Q: What does r2SCAN+rVV10 give for a NaPd2Pb(1 1 0) slab (Fm-3m)?
A: The work function Φ is 3.51 eV.

Task: estimate the DFT (PBEsol) result for the (111) surface of Mo3Fe (Pm-3n).
Answer: work function Φ 4.21 eV

Q: What does DFT (r2SCAN) give for a NbMoMn4InSn(1 1 2) slab (P4/mmm)?
A: The work function Φ is 4.42 eV.

Task: estimate the DFT (PBEsol) result for the (105) surface of Nb2Fe (I4/mmm).
Answer: work function Φ 4.26 eV

Task: estimate the r2SCAN+D4 result for the (010) surface of Sb (Cmce).
Answer: work function Φ 4.15 eV
When Sb (amorphous) is measured, the work function is 4.55 eV.

Q: What does DFT (PBEsol) give for a FeCoB(0 1 1) slab (Fmmm)?
A: The work function Φ is 4.62 eV.

Task: estimate the r2SCAN+rVV10 result for the (331) surface of NbFe2 (Fd-3m).
Answer: work function Φ 4.04 eV

Task: estimate the DFT (r2SCAN) result for a TiVN2(10-14) slab (R-3m).
Answer: work function Φ 2.95 eV

Q: What does DFT (r2SCAN) give for a Fe8Al(10-10) slab (R-3)?
A: The work function Φ is 4.77 eV.

Task: estimate the DFT (r2SCAN) result for a CaYMnC2(1 0 1) slab (Pnma).
Answer: work function Φ 2.81 eV

Q: What does DFT (r2SCAN) give for a MnFeGe(10-12) slab (P-3m1)?
A: The work function Φ is 4.43 eV.

Task: estimate the DFT (r2SCAN) result for the (0001) surface of Zr2Nb4Mn7 (R-3m).
Answer: work function Φ 3.24 eV

Task: estimate the DFT (r2SCAN) result for a MgNiPd2(1 1 1) slab (P4/mmm).
Answer: work function Φ 4.20 eV

Q: What does DFT (r2SCAN) give for a TaMn2B4(0 1 5) slab (Immm)?
A: The work function Φ is 4.48 eV.

Task: estimate the DFT (r2SCAN) result for a Co4Ni(1 2 0) slab (I4/m).
Answer: work function Φ 4.45 eV

Task: estimate the DFT (r2SCAN) result for a Mn9CoGe4(1 0 0) slab (I222).
Answer: work function Φ 4.08 eV

Task: estimate the DFT (r2SCAN) result for a NaFe4N4(0001) slab (R-3m).
Answer: work function Φ 2.06 eV

Task: estimate the r2SCAN+rVV10 result for a Ni2CdPb(2 1 0) slab (Fm-3m) (NSP calculation).
Answer: work function Φ 3.92 eV

Q: What does DFT (r2SCAN) give for the (10-12) surface of Co2Rh (P63/mmc)?
A: The work function Φ is 4.38 eV.

Task: estimate the DFT (r2SCAN) result for a W2MnB2(0 1 0) slab (Cmmm).
Answer: work function Φ 4.62 eV

Task: estimate the r2SCAN+rVV10 result for the (102) surface of Cr3Mn2 (I4/mmm).
Answer: work function Φ 4.07 eV

Q: What does DFT (r2SCAN) give for a MoMn(1 1 0) slab (Pm-3m)?
A: The work function Φ is 4.43 eV.

Q: What does DFT (r2SCAN) give for a Fe2CoPt(1 0 3) slab (P4/mmm)?
A: The work function Φ is 4.60 eV.

Q: What does DFT (r2SCAN) give for a CaIn(1 1 0) slab (Pm-3m)?
A: The work function Φ is 3.17 eV.

Task: estimate the DFT (r2SCAN) result for a half-Heusler ZrRuSb(1 0 0) slab.
Answer: work function Φ 3.60 eV

Q: What does DFT (r2SCAN) give for the (1 0 -1) surface plane of thorium monocarbide (ThC) (C2/m)?
A: The work function Φ is 2.89 eV.

Task: estimate the DFT (r2SCAN) result for a MgTi2CN2(01-14) slab (P-3m1).
Answer: work function Φ 3.87 eV

Task: estimate the r2SCAN+rVV10 result for an AgAs3(1 0 0) slab (I-42d).
Answer: work function Φ 4.72 eV

Task: estimate the DFT (r2SCAN) result for a ScFe4Si2(1 3 0) slab (Pnnm).
Answer: work function Φ 4.32 eV

Task: estimate the DFT (r2SCAN) result for a ThCr2Si2-type SrCo2Si2(0 0 1) slab (NSP calculation).
Answer: work function Φ 1.73 eV

Task: estimate the DFT (r2SCAN) result for a PrMn2Si2(0 0 1) slab (I4/mmm).
Answer: work function Φ 2.41 eV

Q: What does DFT (r2SCAN) give for the (001) surface of TcAs4 (P-1)?
A: The work function Φ is 5.08 eV.